DFT results

Q: What does r2SCAN+rVV10 give for the (1 0 1) surface of SnCdAg2Se4 in Pm, #6?
A: The surface energy is 0.37 J/m2.

Q: What does r2SCAN+rVV10 give for the (010) surface of Ca2GdO3 in Immm?
A: The surface energy is 0.85 J/m2.

Task: estimate the r2SCAN+rVV10 result for the (11-26) surface of Sb(N3)3 in R-3.
Answer: surface energy 0.21 J/m2

Task: estimate the r²SCAN result for the (110) surface of ZrWTc2 in Fm-3m.
Answer: surface energy 2.77 J/m2